GW (G0W0@r²SCAN) predicts that LiLaO2 in #14 has a calculated minimum vertical gap between the valence and conduction bands of 5.99 eV, a Z(VBM) of 0.76, a Z_CBM of 0.82, a calculated band gap in the presence of spin-orbit coupling of 5.71 eV and a calculated minimum direct band gap with spin-orbit coupling of 5.99 eV.
HSE06 gives NaGaHfCl6 in #163 a calculated minimum vertical gap between the valence and conduction bands of 3.90 eV, a calculated band gap in the presence of spin-orbit coupling of 3.58 eV and a calculated minimum direct band gap with spin-orbit coupling of 3.84 eV.
r²SCAN+rVV10 gives NaSrYCl6 in P-31c an energy above the convex hull of 37 meV atom⁻¹, an E_coh of 4.32 eV atom⁻¹ and a density of 2.67 g/cm^3.
r2SCAN predicts that HfNbGa2 in #38 has a ΔH_f of -0.5 eV atom⁻¹.